We ran r2SCAN+rVV10 on TeO2 (Pnma, #62) and found that its energy above the convex hull is 69 meV/atom, its cohesive energy Ec is 3.79 eV per atom, its calculated density is 6.24 g cm⁻³ and its formation energy with SOC is -1.033 eV per atom. In the lab, TeO2 (P41212) shows a cohesive energy of 3.57 eV per atom (heats of formation) and a formation enthalpy of -77.3 kcal/mol (298 K). In the lab, TeO2 (paratellurite, P41212) shows a density of 6.043 g/cm³ (from unit cell).
When MnCo (Cmmm) is calculated with DFT (r2SCAN), the logarithmic volume derivative of the magnetic moment is 0.68 and the bulk modulus is 153 GPa.
We ran r2SCAN+rVV10 on SbTe3 (C2/m, #12) and found that its ωp is 9.56 eV, its root mean square (RMS) electron velocity on the Fermi surface is 14.1 ×10⁵ m/s, its interconnect figure of merit ρλ is 7.70 ×10⁻¹⁶ Ω m², its minimum plasma frequency is 9.23 eV, its largest principal plasma frequency is 10.02 eV and its ρλ product along the best axis is 7.11 ×10⁻¹⁶ Ω m².
When BiCuMg (P63mc, #186) is calculated with DFT (r2SCAN), the reflectance (λ = 450 nm) is 61 %, the reflectance (λ = 550 nm) is 63 %, the reflectance (λ = 633 nm) is 54 % and the reflectance (λ = 650 nm) is 54 %.
We ran hybrid DFT (HSE06) on FeMnCaF6 (P42nm, #102) and found that its theoretical direct band gap is 3.81 eV.
We ran DFT (r2SCAN) on In2Pd2Mg3 (R-3m, #166) and found that its wavelength of the reflectance dip is 650 nm and its dip reflectance is 56 %.
We ran DFT (r2SCAN) on Sr2NiIrGa4 (Amm2) and found that its reflectance (λ = 450 nm) is 38 %, its reflectance (λ = 550 nm) is 53 %, its reflectance (λ = 633 nm) is 61 % and its reflectance (λ = 650 nm) is 62 %.
We ran r2SCAN shifted to the HSE06 gap on Li6Si2O7 (P-421m, #113) and found that its direct absorption edge (α = 1 μm⁻¹) is 7.24 eV, its theoretical onset energy in excess of the band gap Eg is 0.52 eV, its direct absorption edge (α = 10 μm⁻¹) is 7.95 eV, its absorption coefficient at 589 nm from direct transitions is 0.00 per μm and its η_max of an ideal 0.5 μm thick solar cell (direct transitions only) is 0.0 %.
We ran r2SCAN+rVV10 on SrInAs (P3m1) and found that its n(In 5s) per atom summed over filled states is 1.5, its band center ε_5s − E_VBM of occupied In states is -5.16 eV, its n(In 5p) per atom summed over filled states is 2.0, its n(As 4s) per atom summed over filled states is 1.6, its band center ε_4s − E_VBM of occupied As states is -11.14 eV and its n(As 4p) per atom summed over filled states is 4.1.
We ran r2SCAN+rVV10 on CsPbVSe4 (P21/m) and found that its heat of formation is -0.93 eV per atom.
When GdI2Cl (C2/m, #12) is calculated with r2SCAN+rVV10 shifted to the HSE06 gap, the n∞ is 1.90, the ε∞ is 3.62, the refractive index at a wavelength of 589 nm is 1.95, the long-wavelength Δn is 0.089, the 589 nm birefringence is 0.103 and the νd is 24.
We ran DFT (r2SCAN) on Sn6Fe6Hf (P6/mmm, #191) and found that its Fe-projected spin moment magnitude from a calculation with spin-orbit coupling is 2.71 μ_B.
When Au2MgF8 (C2/m, #12) is calculated with r2SCAN+rVV10, the calculated density is 6.42 g cm⁻³.
When NiW2B2 (Immm, #71) is calculated with DFT (r2SCAN), the interband part of Im ε(ω) at a photon energy of 3 eV is 15 and the interband part of Im ε(ω) at a photon energy of 5 eV is 13.
When Ba3Al2Si4 (C2/m) is calculated with DFT (r2SCAN), the DOS at the Fermi level is 0.053 per eV per atom.
We ran DFT (r2SCAN) on Co2Fe2Y (I4/mmm, #139) and found that its heat of formation is -0.04 eV per atom.